Simulation summary

When a (100)-oriented HfTiO₄ surface (space group I4̄m2) (slab thickness = 5.8 Å) is calculated with optB88-vdW (remark: doubtful: it includes the strain energy of another functional's geometry), the specific surface energy is 1.0 J m-2.
When the (100) surface of Cd3SSeTe (space group Imm2) (6.6 Å film) is calculated with SevenNet-l3i5 (machine-learned potential), the specific surface energy is 0.3 J m-2.
We ran PBEsol on the (010) surface of PdNiGe2 (space group Pmc21) (18.0 Å film) and found that its specific surface energy is 1.7 J m-2.
When a (101̄0)-oriented wurtzite ZnSe surface (space group P6₃mc) (slab thickness = 6.9 Å) is calculated with PBE+D3(BJ), the specific surface energy is 0.6 J m-2. Experiment gives ZnSe (F-43m) a surface energy of 0.6 J/m² ((110) face, fracture energy, fracture experiments).
We ran PBEsol on a (001)-oriented NaLaO₂ surface (space group I4₁/amd) (slab thickness = 8.5 Å) and found that its specific surface energy is 0.5 J m-2.
When a (100)-oriented Ta₂WMo₂ surface (space group C2/m) (slab thickness = 6.5 Å) is calculated with PET-MAD-S 1.6 (machine-learned potential), the specific surface energy is 3.1 J m-2.
When a (0001)-oriented alpha-Zr surface (slab thickness = 12.9 Å) is calculated with PBE, the specific surface energy is 1.6 J m-2. In the lab, Zr (α (hcp), P63/mmc) shows a mean surface energy of 1.9 J/m².
We ran PET-OMat-S (machine-learned potential) on a (112̄0)-oriented WMoC surface (space group R3m) (slab thickness = 7.5 Å) and found that its specific surface energy is 3.0 J m-2.